First-principles data

DFT (r2SCAN) gives Cl6GeLi2Pb (space group #146) a min. optical phonon freq. at Γ (imag. as negative) of 53.42 1/cm.
hybrid DFT (HSE06) gives ordered Zn0.25Cd0.75S0.25Se0.5Te0.25 (space group #8) (uniaxial strain ∥ [010]: +3%, transverse dimensions constant) a mean nearest-neighbor separation of 2.575 angstrom, a shortest Te–neighbor distance in the first coordination shell of 2.679 angstrom and a longest Te–X distance (X = first-shell neighbor) of 2.837 angstrom.
DFT (PBEsol) gives PtTaTiW (space group #99) a cell volume per atom of 16 Å³/atom.
DFT (PBEsol) predicts that ordered Cs0.5Rb0.5PbBr3 (space group #31) has a K_0 of 16 GPa.
DFT (r2SCAN) predicts that CoCuNi (space group #107) has a cell volume per atom of 11 Å³/atom.
mBEEF predicts that Cu2NiSe2SiTe2 (space group #5) has a near-Fermi-level density of states (DOS, window half-width ≈ 0.2 eV) of 0.713 states/eV per atom.
DFT (PBEsol) gives BaO9Sr2Tl4 (space group #155) an E_f of -1.5 eV atom⁻¹.
DFT (r2SCAN) gives CuPd2 (space group #139) a basal-plane ρλ of 6.953 10⁻¹⁶ Ω m² and a ρλ along the c-axis of 10.43 10⁻¹⁶ Ω m².
DFT (r2SCAN) predicts that Pb5SnTe6 (space group #162) has a cell volume per atom of 35 Å³/atom.
DFT (r2SCAN) predicts that MgCdHgZnSe4 (space group Pm) (remark: without LO-TO splitting) has a highest-frequency Γ mode without LO–TO splitting of 285 1/cm.
DFT (r2SCAN) predicts that Pd4W (space group #139) (remark: doubtful) has a near-Fermi-level density of states (DOS, window half-width ≈ 0.2 eV) of 0.899 states/eV per atom.
DFT (r2SCAN) gives Mg2LaZnP3 (space group P63/mmc) an a-axis lattice constant of 4.130 angstrom, a lattice parameter c of 21.55 angstrom, a crystallographic density D_x of 3.609 g/cc and a mean nearest-neighbor separation of 2.575 angstrom.